First-principles data

Calculations on tetragonal LiLaF4 (I4_1/a) with DD-r²SCANH with spin-orbit coupling yield a lowest direct band-to-band transition energy minus band gap in DD-r2SCANH of 0.00 eV.

Calculations on orthorhombic Mg2In (Pnma) with r²SCAN yield a density of states at the Fermi energy of 0.363 per eV per atom.

Calculations on Na6ZnO4 (P63mc) with r²SCAN yield a pressure derivative of the average refractive index (dn/dP) of -5.05 10⁻³ per GPa, a highest photoelastic stress coefficient of 3.01 per TPa, a maximum M_2 (longitudinal acoustic mode) of 1.61 10⁻¹⁵ s³/kg and a maximum Brillouin figure of merit n⁷p²/(ρv) of 53.7 10⁻⁹ m² s/kg.

With HSE06, we obtain for monoclinic AuAlGeSe4 (C2) a calculated band gap E_g of 2.09 eV.